DFT (r2SCAN) predicts that the (20-1) surface of Zr2O(AsO4)2 (space group C2/m) (ending in O over O and As, from the bulk band edges) has an electron affinity χ of 3.23 eV. hybrid DFT (HSE06) gives the (111) surface of half-Heusler TiCoSb (space group F-43m) (ending in Ti over Co, from the bulk band edges) an electron affinity χ of 2.90 eV. hybrid DFT (HSE06) predicts that the (001) surface of SrYAgSe3 (space group Cmcm) (ending in half a plane of SrAgSe over Se, from the bulk band edges) has an electron affinity χ of 3.05 eV. hybrid DFT (HSE06) predicts that the Bi6MgO8(SO4)2(100) surface (space group C2) (top layer O, then O, from the bulk band edges) has an electron affinity χ of 2.22 eV. hybrid DFT (HSE06) gives the defect chalcopyrite manganese gallium sulfide(100) surface (top layer half a layer of S, then half a layer of S and MnGa2, from the bulk band edges) an electron affinity χ of 4.14 eV. hybrid DFT (HSE06) gives the (001) surface of BaSn(AsO4)2 (space group C2/m) (ending in half a plane of Ba over O, from the bulk band edges) an electron affinity χ of 0.78 eV. hybrid DFT (HSE06) predicts that the ordered Ba0.25Sr0.25Ca0.5S(110) surface (space group Imma) (top layer BaSrCa2S4, then BaSrCa2S4, from the bulk band edges) has an electron affinity χ of 1.96 eV. DFT (r2SCAN) predicts that the Zn3Mn3O8(11-1) surface (space group C2/m) (top layer Mn2O4, then Zn, from the bulk band edges) has an electron affinity χ of 5.43 eV. DFT (r2SCAN) predicts that the Sr6Rh5O15(10-11) surface (space group R32) (top layer half a layer of O, then Sr, from the bulk band edges) has an electron affinity χ of 3.36 eV. hybrid DFT (HSE06) predicts that the stannite Cu2ZnSiTe4(110) surface (top layer Cu2Te2, then ZnSiTe2, from the bulk band edges) has an electron affinity χ of 4.60 eV. hybrid DFT (HSE06) gives the ordered In0.75Ga0.25Sb(100) surface (space group P-43m) (top layer half a layer of In, then 2 Sb, from the bulk band edges) an electron affinity χ of 4.12 eV. DFT (r2SCAN) gives the mullite-type Al8O5(BO4)(BO3)3(100) surface (top layer O (out of 3 O), then O (out of AlO5), half a layer of Al, O, AlO4 (out of AlO5), 2 O (out of 3 O) and B, from the bulk band edges) an electron affinity χ of 3.83 eV. hybrid DFT (HSE06) predicts that the manganese metagermanate(001) surface (space group C2/c) (top layer O, then O and O, from the bulk band edges) has an electron affinity χ of 3.85 eV. DFT (r2SCAN) predicts that the sodium lutetium sulfide(10-14) surface (space group R-3m) (top layer S, then NaLu, from the bulk band edges) has an electron affinity χ of 2.75 eV. hybrid DFT (HSE06) gives the silicon(IV) oxide(130) surface (space group C2/m) (top layer O, then Si, from the bulk band edges) an electron affinity χ of 1.92 eV. Experimentally, SiO2 (amorphous) has an electron affinity of 0.9 eV (298 K). DFT (r2SCAN) gives the (10-10) facet of stronadelphite (strontium fluoroapatite) (top layer Sr, then O, from the bulk band edges) an electron affinity χ of -0.01 eV. r2SCAN+rVV10 gives the CuCd2GaSe4(110) surface (space group I-42m) (top layer Cd2Se2, then CuGaSe2, from the bulk band edges) an electron affinity χ of 4.78 eV. DFT (r2SCAN) predicts that the silver orthosilicate(111) surface (space group P42/n) (top layer O, then Ag, from the bulk band edges) has an electron affinity χ of 4.84 eV. DFT (r2SCAN) predicts that the Ga2SnO4(100) surface (space group Ama2) (top layer O, then Ga, from the bulk band edges) has an electron affinity χ of 3.09 eV. DFT (r2SCAN) gives the (101) facet of calcium metaborate(I) (top layer half a layer of O, then BO, O, BO, 2 Ca, BO, O, BO and 2 O, from the bulk band edges) an electron affinity χ of 1.35 eV. DFT (r2SCAN) gives the dibarium titanate(001) surface (space group P21/c) (top layer Ba, then O, from the bulk band edges) an electron affinity χ of -0.43 eV. DFT (r2SCAN) predicts that the zirconium orthogermanate(110) surface (space group I41/amd) (top layer 2 O, then ZrGe, from the bulk band edges) has an electron affinity χ of 3.26 eV. r2SCAN+rVV10 gives the (011) surface of Pb2HgCrO6 (space group P-1) (ending in Pb (out of PbO) over O (out of PbO) and Hg, from the bulk band edges) an electron affinity χ of 3.35 eV. r2SCAN+U gives the (011) surface of Ag2NiGaF7 (space group Imma) (ending in F (out of 3 F) over F, 2 F, AgNi2Ga, 2 F, F, 3 F and F, from the bulk band edges) an electron affinity χ of 5.49 eV. r2SCAN+U predicts that the NaCrSi2O6(110) surface (space group C2/c) (top layer O, then CrO, from the bulk band edges) has an electron affinity χ of 3.37 eV. DFT (r2SCAN) gives the (11-22) surface of SrGeTeO6 (space group P312) (ending in O over 2 O, from the bulk band edges) an electron affinity χ of 3.71 eV. DFT (r2SCAN) gives the SrZnSbF(102) surface (space group P4/nmm) (top layer ZnF, then Sb, from the bulk band edges) an electron affinity χ of 3.42 eV. DFT (r2SCAN) gives the half-Heusler ErAuSn(311) surface (top layer half a layer of Au, then Sn, from the bulk band edges) (remark: 4f levels left out) an electron affinity χ of 3.94 eV. hybrid DFT (HSE06) predicts that the TlLuSe2(10-14) surface (space group R-3m) (top layer Se, then TlLu, from the bulk band edges) has an electron affinity χ of 2.76 eV. hybrid DFT (HSE06) gives the wurtzite-stannite Cu2HgSiSe4(110) surface (top layer HgSe, then CuSe, from the bulk band edges) an electron affinity χ of 4.28 eV. r2SCAN+rVV10 gives the ordered AgInTe1.5S0.5(110) surface (space group C2) (top layer S, then In, from the bulk band edges) an electron affinity χ of 4.93 eV. hybrid DFT (HSE06) predicts that the (10-1) surface of InSb2S4F (space group C2/m) (ending in S over SbF, from the bulk band edges) has an electron affinity χ of 4.12 eV.